Calculated properties

Task: estimate the LDA (VWN) result for L12 FePt3 (remark: not the ground state).
Answer: density of states within about 0.2 eV of the Fermi level 1.226 states/eV per atom, mean Fermi velocity 2.932 10⁵ m/s, spin polarisation near the Fermi level -38.41 % and largest spin moment on one atom 3.191 μB
Experiment gives FePt3 (Pm-3m) an ordered moment of 3.3 μB (for Fe).

Task: estimate the MS2 result for CsCl-type RuNb.
Answer: density of states within about 0.2 eV of the Fermi level 1.459 states/eV per atom and mean Fermi velocity 3.257 10⁵ m/s

Q: What does GGA-PBE give for rocksalt indium(III) phosphide in Fm-3m?
A: The density of states within about 0.2 eV of the Fermi level is 0.549 states/eV per atom, the mean Fermi velocity is 7.161 10⁵ m/s, the shear modulus (Hill average) is 35.60 GPa, the Young's modulus (Hill average) is 91.97 GPa, the energy relative to the zinc blende structure is 240.2 meV/atom and the Poisson's ratio (Hill average) is 0.292.
Experiment gives InP (F-43m) a shear modulus of 34 GPa, a Young's modulus of 89 GPa and a Poisson's ratio of 0.36.

Q: What does r2SCAN+rVV10 give for CuS2 (copper disulfide) in Cmcm (at 20 GPa)?
A: The density of states within about 0.2 eV of the Fermi level is 0.385 states/eV per atom.

Q: What does vdW-DF-C09 give for WReS4 in P-6m2 (at 6 GPa)?
A: The density of states within about 0.2 eV of the Fermi level is 0.476 states/eV per atom.

Q: What does GGA-PBEsol give for purple plague (AuAl2) in Fm-3m (-0.5% uniaxial strain along [111])?
A: The density of states within about 0.2 eV of the Fermi level is 0.305 states/eV per atom, the mean Fermi velocity is 10.85 10⁵ m/s, the energy relative to the unstrained cell is 0.216 meV/atom and the uniaxial stress, positive in tension is -0.748 GPa.

Q: What does GGA-PBE give for NbSc2PbO6 in R32?
A: The density of states within about 0.2 eV of the Fermi level is 0.534 states/eV per atom.

Task: estimate the GGA-PBEsol result for a sheet of WReSSe3.
Answer: density of states within about 0.2 eV of the Fermi level 0.405 states/eV per atom

Q: What does rev-vdW-DF2 give for MoTaSe4 in P-6m2 (+1.6% uniaxial strain along [11-20])?
A: The density of states within about 0.2 eV of the Fermi level is 0.437 states/eV per atom.

Task: estimate the vdW-DF-C09 result for CoMn3 in P4/mmm (remark: doubtful).
Answer: density of states within about 0.2 eV of the Fermi level 1.266 states/eV per atom, mean Fermi velocity 1.955 10⁵ m/s, spin polarisation near the Fermi level 72.54 % and largest spin moment on one atom 2.432 μB

Q: What does GGA-PBEsol give for V6BC3 in Amm2?
A: The density of states within about 0.2 eV of the Fermi level is 0.505 states/eV per atom.

Task: estimate the LAK result for GeSn5 in P3m1.
Answer: density of states within about 0.2 eV of the Fermi level 0.038 states/eV per atom

Task: estimate the rSCAN result for BiRh2 in Fm-3m.
Answer: density of states within about 0.2 eV of the Fermi level 0.477 states/eV per atom and mean Fermi velocity 6.272 10⁵ m/s

Q: What does r²SCAN give for alpha-Sn in Fd-3m (-0.75% biaxial strain in the (001) plane)?
A: The density of states within about 0.2 eV of the Fermi level is 0.029 states/eV per atom, the energy relative to the unstrained cell is 0.875 meV/atom and the mean in-plane stress, positive in tension is -0.524 GPa.

Task: estimate the GGA-PBE result for Al2Ga in Cmcm.
Answer: density of states within about 0.2 eV of the Fermi level 0.411 states/eV per atom

Q: What does GGA-PBEsol give for LiMgBi in P4/nmm?
A: The density of states within about 0.2 eV of the Fermi level is 0.211 states/eV per atom, the shear modulus (Hill average) is 20.31 GPa, the Young's modulus (Hill average) is 51.54 GPa, the elastic constant C11 is 63.72 GPa, the elastic constant C12 is 31.82 GPa and the elastic constant C13 is 21.93 GPa.